Calculated properties

Within rMGGAC, WCr2PtC (space group P4/mmm) is found to have a magnetic moment per atom of 0.0 μ_B/atom.
Within HSE06 hybrid DFT, MnTiCl6 (space group R-3) (strained +2.25% in shear between [11-20] and [0001]) is found to have a magnetic moment per atom of 0.6 μ_B/atom.
Within LAK, Cs2CrClBr5 (space group I4mm) is found to have a magnetic moment per atom of 0.2 μ_B/atom.
Within DFT (PBEsol), ZrMnPt2 (space group Pmmm) (remark: not the ground state) is found to have a magnetic moment per atom of 0.0 μ_B/atom.
Within HSE12s, Cs2CuNiCl6 (space group P-3m1) is found to have a magnetic moment per atom of 0.3 μ_B/atom.
Mn2AlZn (space group P4/mmm) was studied in HISS, where its magnetic moment per atom equals 2.0 μ_B/atom.
Mn3Al5 (space group P4/mmm) was studied in rMS-RPBEl, where its magnetic moment per atom equals 0.5 μ_B/atom.
Within r2SCAN+D3(BJ), VSn2S4Se2 (space group P-3m1) is found to have a magnetic moment per atom of 0.1 μ_B/atom.
Within MS-PBEl, Cs2RuCl5Br (space group I4mm) (+1.5% uniaxial strain along [100]) is found to have a magnetic moment per atom of 0.2 μ_B/atom.
Within HSE06 hybrid DFT, BiVSe4 (space group Pnna) (on the lattice of BiTaSe4) is found to have a magnetic moment per atom of 0.0 μ_B/atom.
ScCu2O4 (space group I4_1/a) was studied in r2SCAN-L, where its magnetic moment per atom equals 0.1 μ_B/atom.
LaNiO2 (space group P4/mmm) was studied in mBEEF (remark: doubtful), where its magnetic moment per atom equals 0.2 μ_B/atom.